Compound	Case	Method	DOS at EF [states/eV per atom]	Spin polarization near the Fermi level [%]	Largest local spin magnetic moment μ_spin [μ_B]
fcc Ni	(001) slab, film thickness 15.8 Å	PBEsol	1.854	-82.08	0.735